Computed values

[r²SCAN] AlZnY6 in I4/mmm, No. 139: ρλ figure of merit along the worst transport axis = 87.8 ×10⁻¹⁶ Ω m²
[r²SCAN+U] SrMn6O11 in Cmc21: mh* along b = 2.8 m_e, hole effective mass along the a axis = 3.6 m_e
[r²SCAN] Zn4PtIrGe2 in P-6m2, No. 187: B0 = 142 GPa
[r²SCAN+rVV10 shifted to the HSE06 gap] K2NbBr6 in P21/c: computed energy difference ΔE (absorption onset minus band gap) = 0.06 eV, direct absorption edge (α = 10 μm⁻¹) = 1.48 eV, direct absorption coefficient at 589 nm = 0.00 per μm, ideal solar cell efficiency η (thickness L = 0.5 μm, direct absorption) = 13.1 %
[r²SCAN] SnRh4Mn3 in I4/mmm, No. 139: Im ε_inter at ħω = 3 eV = 12, Im ε_inter at ħω = 5 eV = 9.3
[r²SCAN] Pt2Mg3Y4 in P2/m, No. 10: Bader partial charge averaged over Y sites = 1.34 e, Bader partial charge averaged over Mg sites = -0.04 e, Bader partial charge averaged over Pt sites = -2.63 e
[r²SCAN] PtCaGe in Imm2, No. 44: Im ε_inter at ħω = 3 eV = 8.5, Im ε_inter at ħω = 5 eV = 7.6
[r²SCAN+U] Pu2O9As2 in C2221, No. 20: valence band edge splitting ΔEv between spin channels = 1.16 eV, absolute difference between majority- and minority-spin CBM energies = 1.18 eV
[r²SCAN+rVV10 shifted to the HSE06 gap] RuFr4O4 in I4/m, No. 87: ordinary refractive index at 589 nm = 2.27, n (E ∥ c, λ = 589 nm) = 2.01
[HSE] CeTbEr2N4 in P2/m (remark: 4f levels left out): computed band gap = 0.00 eV
[r²SCAN+U] Mn3Fe2VP6O24 in P1, No. 1: volume = 11.9 A^3/atom
[r²SCAN] SnPd5Mg2 in Pbam, No. 55: Bader partial charge averaged over Mg sites = 1.61 e, Bader partial charge averaged over Pd sites = -0.74 e, Bader partial charge averaged over Sn sites = 0.51 e
[r²SCAN] NbHf3C4 in R-3m, No. 166: unscreened Drude plasma frequency ħω_p = 4.33 eV, lowest bare plasma energy over all polarisations = 4.06 eV, energy of the lowest plasmon mode = 21.88 eV, solar absorptance αs (opaque) = 53 %, fraction of daylight transmitted by a 10-nm-thick film = 34 %, hyperbolic bandwidth = 0.00 eV
[r²SCAN] SrGe2O3S2 in P21/c, No. 14: Bader partial charge averaged over Sr sites = 1.65 e, Bader partial charge averaged over Ge sites = 2.15 e, Bader partial charge averaged over O sites = -1.31 e, Bader partial charge averaged over S sites = -1.01 e
[r²SCAN] PtLaCa in P4/mmm, No. 123: formation energy = -0.88 eV atom⁻¹
[r²SCAN+rVV10] YAgSe2 in P3m1: linear pressure coefficient of Eg = -40.8 meV/GPa, computed ∂Eg/∂(ln V) = 2.46 eV, computed direct band gap deformation potential ∂Eg,dir/∂ln V = -1.89 eV, bulk modulus B = 60.3 GPa
[r²SCAN] InIrGd in P-62m, No. 189: modulus of elasticity in shear = 37.0 GPa, E-modulus = 100 GPa, ν = 0.36, theoretical density = 11.9 g/cm^3, bulk modulus B = 116 GPa, universal elastic anisotropy (AU) = 0.28
[r²SCAN] AgCu2Pt3 in P-3m1, No. 164: modulus of elasticity in shear = 71.3 GPa, E-modulus = 192 GPa, ν = 0.34, theoretical density = 15.7 g/cm^3, bulk modulus B = 203 GPa, universal elastic anisotropy (AU) = 1.1
[GW (G0W0@r²SCAN)] MgSnP2 in I-42d: computed minimum direct band gap = 2.29 eV, QP renormalization factor Z_VBM = 0.75, CBM quasiparticle weight Z = 0.78, computed band gap in the presence of spin-orbit coupling = 2.28 eV, computed Eg^dir (with SOC) = 2.28 eV
[r²SCAN] In2Rh3Sc in P-3m1, No. 164: n(Sc 3d) per atom summed over filled states = 1.7, normalized first moment of the occupied Sc 3d projected density of states about EF = -2.98 eV, n(Rh 4d) per atom summed over filled states = 8.5, normalized first moment of the occupied Rh 4d projected density of states about EF = -2.77 eV, n(In 5s) per atom summed over filled states = 1.0, normalized first moment of the occupied In 5s projected density of states about EF = -6.96 eV
[HSE] FeCoS3 in Cmc21, No. 36: computed band gap = 0.05 eV
[r²SCAN] In2Ag3Y4 in C2/m, No. 12: Im ε_inter at ħω = 3 eV = 11, Im ε_inter at ħω = 5 eV = 5.6
[r²SCAN] PdNiTa in Cmcm, No. 63: DOS at EF with SOC = 0.61 per eV per atom
[r²SCAN] Ir3Nd in R-3m, No. 166: modulus of elasticity in shear = 60.2 GPa, E-modulus = 165 GPa, ν = 0.37, theoretical density = 16.5 g/cm^3, bulk modulus B = 211 GPa, universal elastic anisotropy (AU) = 2.5